DFT-r2SCAN predicts that Ca3NiPd8 (space group R-3m) has a volume scaling exponent of the magnetic moment of 1.36 and an inverse volume compressibility of 113 GPa.
DFT-r2SCAN gives K3Yb(BO3)2 (space group Pnnm) a me* along c of 14 m_0 and an electron effective mass along [010] of 29 m_0.
DFT-r2SCAN gives NaAc2OsO6 (space group P21/c) a formation energy relative to the convex hull of 0.0 meV/atom, a cohesive energy per atom of 5.98 eV per atom, a ρ of 9.00 g/cm3 and a DFT+SOC formation energy of -2.649 eV per atom.
Experimentally, ZnSe (F-43m) has a cohesive energy of 125 kcal/mol and a density of 5.27 g/cm³ (300 K). DFT-r2SCAN predicts that ZnSe (space group R3m) has a formation energy relative to the convex hull of 0.0 meV/atom, a cohesive energy per atom of 2.85 eV per atom and a ρ of 5.27 g/cm3.
DFT-r2SCAN gives SrYAl6 (space group Pmm2) an electric field gradient Vzz at Sr of 1.14 ×10²¹ V/m², an EFG asymmetry parameter η at the Sr site of 0.84, a Sr quadrupolar coupling constant CQ (absolute value) of 8.40 MHz, a highest NQR transition frequency for Sr of 1.32 MHz, an electric field gradient Vzz at Y of 1.30 ×10²¹ V/m² and an EFG asymmetry parameter η at the Y site of 0.57.
DFT-r2SCAN predicts that KP4N7 (space group Pnma) has a second-order elastic constant C11 of 252 GPa, a second-order elastic constant C12 of 80.6 GPa, a second-order elastic constant C13 of 53.5 GPa, a second-order elastic constant C22 of 239 GPa, a second-order elastic constant C23 of 46.8 GPa and a second-order elastic constant C33 of 295 GPa.
r²SCAN+rVV10 predicts that In3SBr7 (space group P3m1) has an n-type DOS effective mass of 0.31 m_0, an effective density of states in the conduction band at 300 K of 4.4e+18 cm^-3, an energy separation to the next conduction band of 0.29 eV, a valence-band hole effective mass of 4.6 m_0, a m*_DOS,h of 13 m_0 and a Nv at 300 K of 1.2e+21 cm^-3.
r²SCAN+U shifted to the HSE06 gap gives γ-Na2UF6 a n∞ of 1.49, an ion-clamped dielectric constant of 2.23, an optical constant n at 589 nm of 1.50, a long-wavelength birefringence of 0.030, a birefringence at 589 nm of 0.030 and a constringence of 69.
DFT-r2SCAN predicts that ZrPd9In2 (space group P4/mmm) has an ωp of 3.61 eV, a root-mean-square Fermi velocity of 4.15 ×10⁵ m/s, a figure of merit ρ0λ of 18.7 ×10⁻¹⁶ Ω m², a lowest Drude plasma frequency of 2.41 eV, an ωp,max of 4.07 eV and a best-axis ρλ of 15.7 ×10⁻¹⁶ Ω m².
r²SCAN+U shifted to the HSE06 gap predicts that CdCoSnO4 (space group Imma) has a computed offset of the absorption onset above the band gap of 1.23 eV, a photon energy at which the direct absorption coefficient reaches 10 μm⁻¹ of 3.80 eV, an α_dir(589 nm) of 0.051 per μm and an ideal solar cell efficiency for a 0.5 μm thick absorber with direct absorption only of 5.7 %.
DFT-r2SCAN gives TiFe4P2 (space group P4_2/mnm) a mean net atomic charge of Ti from Bader analysis of 1.50 e, a mean net atomic charge of Fe from Bader analysis of 0.23 e and a mean net atomic charge of P from Bader analysis of -1.21 e.
DFT-r2SCAN gives Li2MnGeSe4 (space group Pc) a Ge quadrupolar coupling constant CQ (absolute value) of 2.83 MHz and a highest NQR transition frequency for Ge of 0.470 MHz.